formula, case, theory, remark, "lowest deposition temperature within the ALD window, scanned from 50 to 400 °C [°C]", upper temperature limit of the ALD window (scanned from 50 to 400 °C) [°C]
Ru thermal ALD process RuCl4/O2/H2 on Ru(0001), "doses: 10 Pa for 2 s then 100 Pa for 10 s then 100 Pa for 10 s, with 5 s purges", a mean-field microkinetic model on r2SCAN+rVV10//rev-vdW-DF2 (worse than guessing on published processes), "this model missed its lab check; the precursor may be bound too weakly, as this method favours another spin", 200, 275